DFT results

r2SCAN+rVV10 gives the etch step (*N)SiF3 + COF2(g) → *N(COF) + SiF4(g) (COF2 breaking the last Si-N back bond; once the site has reacted with 2 HF) on β-Si3N4(0001) (F: 6.0 nm⁻², NH: 6.0 nm⁻²) (1.50 nm² cell) a Si-F distance at the transition state (a bond that the reaction forms) of 1.96 Å, a N-C distance at the transition state (a bond that the reaction forms) of 1.73 Å, a F-C distance at the transition state (a bond that the reaction breaks) of 1.55 Å, a Si-N distance at the transition state (a bond that the reaction breaks) of 1.83 Å and a lower bound on the transition state's imaginary frequency of 268 cm-1.
r2SCAN+rVV10 on r2SCAN geometries gives one impact of a neutral 50 eV Ar atom on Cl-covered Cu(111) (9.1 Cl nm⁻², added to the bare surface) (incident along the normal, aimed at a point 0.1 Å from the highest atom, which is Cl, on a line that passes 0.11 Å from Cl 1.6 Å above the top and 1.10 Å from Cu 0.4 Å below the top, slab at 0 K, at the moment of the greatest force on the projectile) (remark: not checked against measurements; one trajectory, not a mean) a potential energy (relative to the slab at rest and the projectile far away) of 24.74 eV.
r2SCAN meta-GGA predicts that B on Ta's site in amorphous Cu50Ta50 (mean over sites) (remark: a learned potential made the glass) has a Bader charge of B of -1.26 e, a Bader volume of B of 11.9 Å³, a magnetic moment of B of 0 μB and a distance from B to its nearest atom of 2.22 Å.
LAK on r2SCAN geometries gives an O atom (bonded to 2 Ga and 1 Zn; 3.16 Å from the defect) at an O vacancy holding two H (charge +2; as one H on metal and a hydroxyl; the missing O was bonded to 2 Ga and 2 Zn; nearest metals Ga at 1.9 Å, Zn at 1.9 Å, Ga at 2.4 Å, Zn at 2.5 Å and Zn at 3.3 Å) in amorphous Ga-Zn oxide (Ga:Zn = 2:1) (remark: such values missed their lab check; a learned potential made the glass) a quadrupole coupling C_Q of ¹⁷O of 4.85 MHz.
r2SCAN ΔSCF on r2SCAN+rVV10 geometries predicts that an O atom (bonded to C, and to Hf of the surface) of intact adsorbed acetone on bare, unpassivated (-111) surface of the monoclinic polymorph of HfO2 (coverage 0.76 per nm²) (remark: not checked against measurements; a bond of the surface opens) has a core-level O 1s binding-energy shift (relative to O bonded to C in gaseous acetone) of -1.93 eV, an initial-state part of the O 1s shift (relative to O bonded to C in gaseous acetone) of 0.01 eV and a final-state (screening) part of the O 1s shift (relative to O bonded to C in gaseous acetone) of -1.94 eV.
RPBE//rev-vdW-DF2 predicts that the decomposition of chemisorbed or physisorbed CH3CH2NHCH3 to surface-bound CH3CHNHCH3 and H on Co/Si-terminated CoSi2(110) (remark: not checked against measurements) has a reaction energy (each species adsorbed separately) of 0.26 eV.
rev-vdW-DF2 gives the band of the wag of NH2 bonded to Si (the lower in wavenumber of 2 such; one mode per cell) at the reacting site after the step N-H* + SiMe3(NMe2) → N-SiMe3* + HNMe2 on (2×1)-reconstructed Si(100) surface with each dimer capped by one NH2 and one H and all NH2 on the same side of the row (1.2 nm² cell) (remark: not checked against measurements; the product may have lower forms) an infrared intensity (per cell, field normal to the surface) of 5.9 km/mol.
HSE06 hybrid DFT gives N_O point defect close to the interface of amorphous HfO2 on amorphous InGaZn4O7 (0.7 Å into the amorphous HfO2 from interface 2, at a site bonded to 3 Hf) (remark: one site in one model; a metastable level; this method missed its lab check; includes rebonding) a vertical level above valence band of amorphous InGaZn4O7 (charge 0 to -1) of 3.33 eV, a relaxation energy after the vertical transition (charge 0 to -1) of 1.23 eV, a vertical level above valence band of amorphous InGaZn4O7 (charge -1 to 0) of 0.73 eV, a relaxation energy after the vertical transition (charge -1 to 0) of 1.37 eV and a mass-weighted displacement ΔQ between the charge states (0/-1) of 8.7 amu^½ Å.
r2SCAN meta-GGA gives nickel monoaluminide (NiAl) (space group Pm-3m, cubic) (under a constant hydrostatic tension of 2 GPa, in tension along [100], other stresses relaxed, stress and strain counted from the hydrostatic state) (remark: past the first instability in r2SCAN) a lowest phonon frequency (over a small supercell's wavevectors without the translations, negative if imaginary, at 40% tensile strain) of -1.34 THz, a lowest phonon frequency (over a small supercell's wavevectors without the translations, negative if imaginary, at 42.5% tensile strain) of -2.17 THz, a lowest phonon frequency (over a small supercell's wavevectors without the translations, negative if imaginary, at 47.5% tensile strain) of -3.90 THz and a lowest phonon frequency (over a small supercell's wavevectors without the translations, negative if imaginary, at 52.5% tensile strain) of -4.61 THz.
DD-PBE0 on r2SCAN+rVV10 geometries predicts that perovskite SrZrO3 with 1 Y substituting for Zr and 1 H interstitial per 8 formula units (lowest arrangement found, stress-free, space group P1) (remark: not checked against measurements) has a calculated band gap of 5.67 eV.
r2SCAN on r2SCAN+rVV10 geometries predicts that a C atom (in a molecule with no bond to the surface; bonded to 2 H, N and C; one of 2 alike) of intact adsorbed trimethyl(pyrrolidino)silane on Ru(0001) fully covered with fcc-site H (coverage 0.99 per nm²) has a Bader charge of C (ground state) of 0.40 e.
HSE06 on r2SCAN+rVV10 geometries predicts that strontium and silicon co-doped zinc blende AlN, 12.5 at.% Sr and 12.5 at.% Si on the cation sublattice (stress-free, one quasi-random Al36Sr6Si6N48 cell) (remark: not checked against measurements) has a highest filled level relative to the wurtzite phase's (aligned at the anions) of -0.25 eV and a lowest empty level relative to the wurtzite phase's (aligned at the anions) of -0.25 eV.